Simulation summary

HSEsol run on CuPd2Sc [I4/mmm, no. 139] finished: calculated band gap = 0.0 eV
HSEsol run on CrFO4P [C2/c, no. 15] finished: calculated gap between filled and empty levels = 1.351 eV, largest spin moment on one atom = 1.828 μB
DFT-r2SCAN run on ordered Mg0.8Zn0.2Y [P4/mmm, no. 123] finished: density of states within about 0.2 eV of the Fermi level = 1.086 states/eV per atom
PET-OMat-S (machine-learned potential) run on LaNiGe [P63/mmc], (11-20) surface, 8.2 Å film finished: surface energy = 1.2 J/m²